Computed values

* freestanding AlN thin film with (10-10) orientation and 6 cation layers derived from the wurtzite structure (P63mc), 3×2 cell with bare faces: 1 In substituted for Al, 92 Å² cell, dopant layer = outermost cation layer: LDA on r2SCAN+rVV10 geometries (remark: the same calculation in r2SCAN+rVV10 missed its lab check) segregation energy from the film's middle (negative if favorable) -0.618 eV per In
* slab model of the orthorhombic Pca21 ZrO2 (100) surface (free-standing, 6 cation layers), polar axis [001], bare (1×2) slab, 2 In on Zr sites and 1 oxygen vacancy per 51 Å², dopants in the 2nd cation layer: LDA on r2SCAN+rVV10 geometries (remark: the same calculation in r2SCAN+rVV10 missed its lab check; the doped film is only metastable with the dopants in the middle; includes a rearrangement of a face with the dopants in the middle) segregation energy from the film's middle (negative if favorable) -0.227 eV per In